[PBEsol ΔSCF on r²SCAN+rVV10 geometries] adsorbate-free Mo(110), surface Mo atom (bonded to 10 Mo, and to C of the adsorbate; level with the adsorbate-free surface's top heavy atom; one of 3 alike) beside reacted ZnMe2 (split into CH3Zn (on Mo) and CH3 (on Mo)), coverage 0.89 per nm² (remark: its lab check passed, but had no case like this; other products may be lower): Mo 3d5/2 binding energy (referenced to the Fermi level, calibrated to one measured line) = 227.75 eV, Mo 3d5/2 chemical shift referenced to the substrate's own Mo 3d5/2 line = -0.15 eV